DFT results

orthorhombic AlDy$_2$ (Pnma); DFT (r2SCAN); electric field gradient V$_{zz}$ at Al: -0.97 ×10²¹ V/m²; electric field gradient asymmetry η at the aluminum nucleus: 0.53; magnitude of e²qQ/h at the Al site: 3.43 MHz; highest NQR transition frequency for Al: 0.981 MHz
rhombohedral Y$_3$La$_5$Se$_8$ (R$\bar{3}$m); r²SCAN+rVV10; electric field gradient V$_{zz}$ at Y: 0.44 ×10²¹ V/m²; electric field gradient asymmetry η at the yttrium nucleus: 0.69
LiCd2MoF8 (Cmmm); r²SCAN+U; electric field gradient V$_{zz}$ at Mo: -2.78 ×10²¹ V/m²; electric field gradient asymmetry η at the molybdenum nucleus: 0.58; magnitude of e²qQ/h at the Mo site: 1.48 MHz; highest NQR transition frequency for Mo: 0.419 MHz
rhombohedral Ir$_2$NiGe$_3$ (R$\bar{3}$c); DFT (r2SCAN); electric field gradient V$_{zz}$ at Ni: -5.21 ×10²¹ V/m²; electric field gradient asymmetry η at the nickel nucleus: 0.00; magnitude of e²qQ/h at the Ni site: 20.4 MHz; highest NQR transition frequency for Ni: 10.2 MHz; electric field gradient V$_{zz}$ at Ge: 8.00 ×10²¹ V/m²; electric field gradient asymmetry η at the germanium nucleus: 0.50
tetragonal InZn$_4$Pt$_3$La$_2$ (P$\bar{4}$m2); DFT (r2SCAN); electric field gradient V$_{zz}$ at La: 5.37 ×10²¹ V/m²; electric field gradient asymmetry η at the lanthanum nucleus: 0.07; magnitude of e²qQ/h at the La site: 26.7 MHz; highest NQR transition frequency for La: 5.73 MHz; electric field gradient V$_{zz}$ at In: -5.74 ×10²¹ V/m²; electric field gradient asymmetry η at the indium nucleus: 0.00
RbTlCl2 (P4/mmm); r²SCAN+rVV10; electric field gradient V$_{zz}$ at Rb: 0.68 ×10²¹ V/m²; electric field gradient asymmetry η at the rubidium nucleus: 0.00; magnitude of e²qQ/h at the Rb site: 2.20 MHz; highest NQR transition frequency for Rb: 1.10 MHz; electric field gradient V$_{zz}$ at Tl: -0.25 ×10²¹ V/m²; electric field gradient asymmetry η at the thallium nucleus: 0.00
Zr3Rh2AuZn3 (P-62m); DFT (r2SCAN); electric field gradient V$_{zz}$ at Zr: 3.67 ×10²¹ V/m²; electric field gradient asymmetry η at the zirconium nucleus: 0.65; magnitude of e²qQ/h at the Zr site: 15.6 MHz; highest NQR transition frequency for Zr: 4.38 MHz; electric field gradient V$_{zz}$ at Rh: 13.9 ×10²¹ V/m²; electric field gradient asymmetry η at the rhodium nucleus: 0.00
Sc6GaP2S3 (C2/m); DFT (r2SCAN); electric field gradient V$_{zz}$ at Ga: 6.80 ×10²¹ V/m²; electric field gradient asymmetry η at the gallium nucleus: 0.55; magnitude of e²qQ/h at the Ga site: 28.1 MHz; highest NQR transition frequency for Ga: 14.7 MHz; electric field gradient V$_{zz}$ at P: -0.29 ×10²¹ V/m²; electric field gradient asymmetry η at the phosphorus nucleus: 0.86
Ca2Pd4ZnSb3 (P-4m2); DFT (r2SCAN); electric field gradient V$_{zz}$ at Ca: 0.58 ×10²¹ V/m²; electric field gradient asymmetry η at the calcium nucleus: 0.33; magnitude of e²qQ/h at the Ca site: 0.569 MHz; highest NQR transition frequency for Ca: 0.120 MHz; electric field gradient V$_{zz}$ at Zn: 2.25 ×10²¹ V/m²; electric field gradient asymmetry η at the zinc nucleus: 0.00
monoclinic Mn$_8$NbZr$_3$ (Cm); DFT (r2SCAN); electric field gradient V$_{zz}$ at Nb: -3.58 ×10²¹ V/m²; electric field gradient asymmetry η at the niobium nucleus: 0.62; magnitude of e²qQ/h at the Nb site: 27.7 MHz; highest NQR transition frequency for Nb: 4.46 MHz
orthorhombic lithium aluminum selenide (Pna21); DFT (r2SCAN); electric field gradient V$_{zz}$ at Li: 0.029 ×10²¹ V/m²; electric field gradient asymmetry η at the lithium nucleus: 0.52; magnitude of e²qQ/h at the Li site: 0.028 MHz; highest NQR transition frequency for Li: 0.015 MHz; electric field gradient V$_{zz}$ at Al: -0.183 ×10²¹ V/m²; electric field gradient asymmetry η at the aluminum nucleus: 0.17
hexagonal NbTaSn$_2$Te$_4$ (P$\bar{6}$m2); r²SCAN+rVV10; electric field gradient V$_{zz}$ at Nb: -5.06 ×10²¹ V/m²; electric field gradient asymmetry η at the niobium nucleus: 0.00; magnitude of e²qQ/h at the Nb site: 39.2 MHz; highest NQR transition frequency for Nb: 6.53 MHz
tetragonal PdGeRuO$_6$ (P4$_2$nm); DFT (r2SCAN); electric field gradient V$_{zz}$ at Ge: -3.00 ×10²¹ V/m²; electric field gradient asymmetry η at the germanium nucleus: 0.70; magnitude of e²qQ/h at the Ge site: 14.2 MHz; highest NQR transition frequency for Ge: 2.27 MHz; electric field gradient V$_{zz}$ at Ru: 15.1 ×10²¹ V/m²; electric field gradient asymmetry η at the ruthenium nucleus: 0.09
rhombohedral CeRb$_2$Te$_3$O$_{12}$ (R$\bar{3}$m); DFT (r2SCAN); electric field gradient V$_{zz}$ at Te: -19.2 ×10²¹ V/m²; electric field gradient asymmetry η at the tellurium nucleus: 0.29
rhombohedral AlZn$_8$Pt$_6$ (R$\bar{3}$); DFT (r2SCAN); electric field gradient V$_{zz}$ at Al: 3.95 ×10²¹ V/m²; electric field gradient asymmetry η at the aluminum nucleus: 0.00; magnitude of e²qQ/h at the Al site: 14.0 MHz; highest NQR transition frequency for Al: 4.20 MHz
cubic Co$_4$MnSc (F$\bar{4}$3m); DFT (r2SCAN); electric field gradient V$_{zz}$ at Sc: 0.00 ×10²¹ V/m²; electric field gradient V$_{zz}$ at Mn: 0.00 ×10²¹ V/m²; electric field gradient V$_{zz}$ at Co: -3.18 ×10²¹ V/m²; electric field gradient asymmetry η at the cobalt nucleus: 0.00; magnitude of e²qQ/h at the Co site: 32.3 MHz; highest NQR transition frequency for Co: 6.91 MHz
Ca2Ir3O8 (R-3m); DFT (r2SCAN); electric field gradient V$_{zz}$ at Ca: -1.34 ×10²¹ V/m²; electric field gradient asymmetry η at the calcium nucleus: 0.00; magnitude of e²qQ/h at the Ca site: 1.32 MHz; highest NQR transition frequency for Ca: 0.282 MHz
CaLaPt2As2 (P-3m1); DFT (r2SCAN); electric field gradient V$_{zz}$ at Ca: -0.50 ×10²¹ V/m²; electric field gradient asymmetry η at the calcium nucleus: 0.00; magnitude of e²qQ/h at the Ca site: 0.491 MHz; highest NQR transition frequency for Ca: 0.105 MHz; electric field gradient V$_{zz}$ at La: -1.38 ×10²¹ V/m²; electric field gradient asymmetry η at the lanthanum nucleus: 0.00
monoclinic FeNiLaCaO$_6$ (Pc); r²SCAN+U; electric field gradient V$_{zz}$ at Fe: -0.26 ×10²¹ V/m²; electric field gradient asymmetry η at the iron nucleus: 0.56
monoclinic C$_4$H$_7$O$_3$N (Pc); r²SCAN+rVV10; electric field gradient V$_{zz}$ at N: -5.42 ×10²¹ V/m²; electric field gradient asymmetry η at the nitrogen nucleus: 0.38; magnitude of e²qQ/h at the N site: 2.68 MHz; highest NQR transition frequency for N: 2.26 MHz
La3Ru3Al (Cmcm); DFT (r2SCAN); electric field gradient V$_{zz}$ at Al: 4.23 ×10²¹ V/m²; electric field gradient asymmetry η at the aluminum nucleus: 0.51; magnitude of e²qQ/h at the Al site: 15.0 MHz; highest NQR transition frequency for Al: 4.30 MHz
3R-MoSeS (R3m); r²SCAN+rVV10; electric field gradient V$_{zz}$ at S: -5.21 ×10²¹ V/m²; electric field gradient asymmetry η at the sulfur nucleus: 0.00; magnitude of e²qQ/h at the S site: 8.74 MHz; highest NQR transition frequency for S: 4.37 MHz
cubic InAgFr$_2$Br$_6$ (Fm$\bar{3}$m); r²SCAN+rVV10; electric field gradient V$_{zz}$ at Fr: 0.00 ×10²¹ V/m²; electric field gradient V$_{zz}$ at Ag: 0.00 ×10²¹ V/m²; electric field gradient V$_{zz}$ at In: 0.00 ×10²¹ V/m²; electric field gradient V$_{zz}$ at Br: 31.8 ×10²¹ V/m²; electric field gradient asymmetry η at the bromine nucleus: 0.00; magnitude of e²qQ/h at the Br site: 237 MHz
V2RhPtH (P4/mmm); DFT (r2SCAN); electric field gradient V$_{zz}$ at V: 1.54 ×10²¹ V/m²; electric field gradient asymmetry η at the vanadium nucleus: 0.28; magnitude of e²qQ/h at the V site: 1.93 MHz; highest NQR transition frequency for V: 0.411 MHz; electric field gradient V$_{zz}$ at Rh: 3.03 ×10²¹ V/m²; electric field gradient asymmetry η at the rhodium nucleus: 0.00
hexagonal MnFrCl$_3$ (P6$_3$/mmc); r²SCAN+U+rVV10; electric field gradient V$_{zz}$ at Cl: -5.61 ×10²¹ V/m²; electric field gradient asymmetry η at the chlorine nucleus: 0.46; magnitude of e²qQ/h at the Cl site: 11.1 MHz; highest NQR transition frequency for Cl: 5.73 MHz
orthorhombic RhCaSrP (Amm2); DFT (r2SCAN); electric field gradient V$_{zz}$ at Sr: 2.73 ×10²¹ V/m²; electric field gradient asymmetry η at the strontium nucleus: 0.12; magnitude of e²qQ/h at the Sr site: 20.1 MHz; highest NQR transition frequency for Sr: 3.35 MHz; electric field gradient V$_{zz}$ at Ca: -1.65 ×10²¹ V/m²; electric field gradient asymmetry η at the calcium nucleus: 0.46
monoclinic In$_3$Ta$_2$Sc$_4$C$_3$ (C2/c); DFT (r2SCAN); electric field gradient V$_{zz}$ at Ta: 15.4 ×10²¹ V/m²; electric field gradient asymmetry η at the tantalum nucleus: 0.34; magnitude of e²qQ/h at the Ta site: 1180 MHz; highest NQR transition frequency for Ta: 250 MHz
trigonal Rb$_3$AcB$_2$O$_6$ (P$\bar{3}$m1); DFT (r2SCAN); electric field gradient V$_{zz}$ at O: -5.97 ×10²¹ V/m²; electric field gradient asymmetry η at the oxygen nucleus: 0.61; magnitude of e²qQ/h at the O site: 3.69 MHz; highest NQR transition frequency for O: 1.04 MHz
rhombohedral BiLa$_3$Na$_4$S$_8$ (R$\bar{3}$m); r²SCAN+rVV10; electric field gradient V$_{zz}$ at La: 4.68 ×10²¹ V/m²; electric field gradient asymmetry η at the lanthanum nucleus: 0.11; magnitude of e²qQ/h at the La site: 23.3 MHz; highest NQR transition frequency for La: 4.99 MHz; electric field gradient V$_{zz}$ at Bi: -2.69 ×10²¹ V/m²; electric field gradient asymmetry η at the bismuth nucleus: 0.00
monoclinic ZrHfO (P2$_1$/c); DFT (r2SCAN); electric field gradient V$_{zz}$ at Hf: -5.83 ×10²¹ V/m²; electric field gradient asymmetry η at the hafnium nucleus: 0.88; magnitude of e²qQ/h at the Hf site: 475 MHz; highest NQR transition frequency for Hf: 93.3 MHz; electric field gradient V$_{zz}$ at Zr: 3.37 ×10²¹ V/m²; electric field gradient asymmetry η at the zirconium nucleus: 0.64
monoclinic BiAgKCl$_5$ (C2/c); r²SCAN+rVV10; electric field gradient V$_{zz}$ at K: -1.91 ×10²¹ V/m²; electric field gradient asymmetry η at the potassium nucleus: 0.54; magnitude of e²qQ/h at the K site: 2.79 MHz; highest NQR transition frequency for K: 1.46 MHz; electric field gradient V$_{zz}$ at Ag: 4.58 ×10²¹ V/m²; electric field gradient asymmetry η at the silver nucleus: 0.60
Ni2Pd4P3 (Amm2); DFT (r2SCAN); electric field gradient V$_{zz}$ at Ni: -1.22 ×10²¹ V/m²; electric field gradient asymmetry η at the nickel nucleus: 0.19; magnitude of e²qQ/h at the Ni site: 4.78 MHz; highest NQR transition frequency for Ni: 2.41 MHz